DFT results

Q: What does r²SCAN give for the (0001) surface of CuSnNb3S6 (P63)?
A: The E_surf is 0.24 J/m^2.

Q: What does r²SCAN give for the (311) face of SrLa2O4 (Fd-3m) (remark: perhaps lowered by a distortion)?
A: The E_surf is 0.91 J/m^2.

Task: estimate the r²SCAN result for the (114) face of Fe3Pt (Immm).
Answer: E_surf 2.27 J/m^2

Task: estimate the r²SCAN result for the (11-20) face of Ta6Zn7 (R-3m).
Answer: E_surf 2.36 J/m^2

Q: What does r2SCAN+rVV10 give for the (103) face of AsSF (P212121)?
A: The E_surf is 0.22 J/m^2.

Q: What does r²SCAN give for the (01-11) surface of Ti3Nb2C3N2 (P-3m1)?
A: The E_surf is 2.32 J/m^2.

Task: estimate the r²SCAN result for the (301) face of BeMoO4 (beryllium molybdate) (F-43m).
Answer: E_surf 0.44 J/m^2

Q: What does r²SCAN give for the (112) face of IrAlSi (Aea2) (remark: may be polar)?
A: The E_surf is 1.96 J/m^2.

Task: estimate the r²SCAN result for the (001) face of Ge2As2S7 (P-1).
Answer: E_surf 0.02 J/m^2

Task: estimate the r²SCAN result for the (110) face of Dy2YPbB (P4/mmm).
Answer: E_surf 1.23 J/m^2

Q: What does r²SCAN give for the (10-10) face of Ta6Mo2FeBe3 (P-3m1)?
A: The E_surf is 2.81 J/m^2.

Task: estimate the r2SCAN+rVV10 result for the (100) face of AgGaSi2P4 (I-4).
Answer: E_surf 1.19 J/m^2